Calculated properties

HCO adsorbed on Ru(0001) precovered with 1.3 chd per nm², 1.59 nm² cell, chd: 1,3-cyclohexadiene by rev-vdW-DF2 (remark: this method missed its lab check on clean surfaces; an adsorbed state may be short-lived; the search may have missed a lower arrangement of the layer; the clean surface's cell may differ in width) -> shift in adsorption energy vs. the clean surface (positive if weaker) -0.02 eV
H-saturated Si(100)-2×1 (two H per dimer, one on each Si), band of the C-C stretch of CH bonded to two C and Ru (mixed with the bend of CH bonded to two C and Ru; C-C stretch of CH2 bonded to two C; the highest in wavenumber of 3 such; one mode per cell) at the reacting site after the step Si-H* + Ru(EtCp)(dmpd) → Si-Ru(EtCp)* + Hdmpd (dmpd = 2,4-dimethylpentadienyl), 1.2 nm² cell by GGA-PBEsol (remark: the product may have lower forms) -> vibrational frequency in the harmonic approximation 1465 cm⁻¹
beta-Ga₂O₃ [C2/m, #12], Hf dopant on a Ga site next to a Fe dopant on a Ga site, charge +1, spin 5/2, on the Ga site with 6 O at a mean 2.00 Å and the Ga site with 6 O at a mean 2.00 Å, about C1 symmetry, nucleus: O with 1 Ga at 1.85 Å, 1 Fe at 2.01 Å and 1 Hf at 2.01 Å, 2.01 Å from the atom with the most spin by HSE06 hybrid DFT -> isotropic ¹⁷O hyperfine constant A_iso -12.0 MHz, ¹⁷O anisotropic HFCC A_aniso (A∥ = A_iso + 2A_aniso) -2.22 MHz, ¹⁷O quadrupolar coupling constant CQ -3.68 MHz, η 0.54, Voronoi atomic spin population ρ 0.103 electrons, s-projected spin magnetization within the atom's PAW sphere 0.007 electrons
AlN [P63mc], interstitial Li at the perfect basal screw dislocation, Burgers vector 1/3⟨11-20⟩, line along ⟨11-20⟩, core structure: shuffle set, in the middle of a six-membered ring, one defect per 12.4 Å of line by r2SCAN meta-GGA (remark: this method missed its lab check in Si) -> Eb to the dislocation (q = +1, Eb > 0 attractive) 0.24 eV
zircon-type ZrSiO₄, N dopant on an O site, charge +3, spin 1, about C1 symmetry, nucleus: O with 1 N at 1.29 Å, 1 Si at 1.77 Å and 1 Zr at 2.71 Å, 1.29 Å from the atom with the most spin by r²SCAN on HSE06 geometries (remark: this charge is never the stable one; a lower, rearranged state exists) -> ¹⁷O quadrupolar coupling constant CQ -9.69 MHz, Voronoi atomic spin population ρ 0.303 electrons
gaseous Co(SiH3)(CO)2, name: dicarbonyl(silyl)cobalt by G0W0@ωB97X-D3(BJ)//ωB97X-D3(BJ) (remark: not checked against measurements; a ground state's spin is unsure) -> negative of the energy of occupied level 19 relative to vacuum, counted from the highest, degenerate levels grouped 16.9 eV, negative of the energy of occupied level 20 relative to vacuum, counted from the highest, degenerate levels grouped 17.0 eV, negative of the energy of occupied level 21 relative to vacuum, counted from the highest, degenerate levels grouped 17.1 eV, negative of the energy of occupied level 22 relative to vacuum, counted from the highest, degenerate levels grouped 19.9 eV, negative of the energy of occupied level 23 relative to vacuum, counted from the highest, degenerate levels grouped 20.2 eV, negative of the energy of occupied level 24 relative to vacuum, counted from the highest, degenerate levels grouped 36.1 eV
(101) face of alpha-cristobalite SiO₂ carrying 4.9 hydroxyls per square nanometre as single silanols, O atom (in C12H14O3Y; bonded to 2 O) of the adsorbed product of the step O-Y(MeCp)2* + O3 → O-Y(MeCp)(MeCpO3)* (earlier: Y(MeCp)3 binds at O-H and loses MeCp as MeCpH), coverage 0.61 per nm² by HSE06 ΔSCF on r²SCAN+rVV10 geometries (remark: not checked against measurements; the product may have lower forms; less sure, as electrons probably drifted into a level that the hole pulls down) -> O 1s core-level shift relative to O bonded to 2 O in gas-phase O₃ -7.46 eV
hydroxylated rutile SnO2(110), with 4.7 terminal OH and 4.7 bridging OH per nm², ordered monolayer of the silanetriol C18H40O3Si (O-H* + R-Si(OH)3 → O-Si(OH)2R* + H2O, R = octadecyl), 4.66 molecules per nm², 2 per cell by rev-vdW-DF2 (remark: sensitive to the slab's thickness; the silanes aren't cross-linked) -> number of gauche torsions along the tails, Ng 0 per cell, ⟨N_bonds⟩ (molecule–surface) 1 per molecule, avg. bond length, adsorbate Si to substrate O 1.65 angstrom
gaseous Hf(NMe2)3(OAc), name: (acetato)tris(dimethylamido)hafnium by binary-encounter-Bethe (BEB) theory on G0W0 levels//ωB97X-D3(BJ) (remark: not checked against measurements) -> electron-impact total ionization cross section (TICS) at 50 eV 36.9 Å², electron-impact total ionization cross section (TICS) at 70 eV 39.3 Å², electron-impact total ionization cross section (TICS) at 100 eV 38.4 Å², electron-impact total ionization cross section (TICS) at 200 eV 30.7 Å², electron-impact total ionization cross section (TICS) at 500 eV 18.1 Å², electron-impact total ionization cross section (TICS) at 1000 eV 11.0 Å²
one adsorbed Nb atom on an Ta(100) substrate by RPBE (remark: the same calculation in r2SCAN+rVV10 missed its lab check on metal adatoms) -> adsorption energy referenced to the isolated gas-phase atom (negative if bound) -5.846 eV
a 2-atom Co cluster on bare monoclinic WO3(001), lowest flat-lying form by r²SCAN+rVV10 (remark: an atom lies within the surface) -> min. d(Co–Co), intracluster 2.53 angstrom, d_min to surface O 1.90 angstrom, overall charge state of the cluster from Bader charge analysis 1.79 e, total Hirshfeld spin moment of the cluster 4.0 μB, adhesion energy of the cluster to the support, without cluster relaxation energy (positive = attractive) 5.77 eV
interstitial N atom in the vicinity of the SiO₂/Si₃N₄ interface, 5.9 Å into the amorphous Si3N4 from interface 1, bonded to 3 Si at charge +1, bonded to 3 Si at charge -1 by TASK (remark: one site in one model; shallow levels aren't counted; the defect moves or rebonds away from this site) -> q(EF = E_VBM), a-Si₃N₄ 1 e, most stable charge state when EF lies at the CBM of a-Si₃N₄ -1 e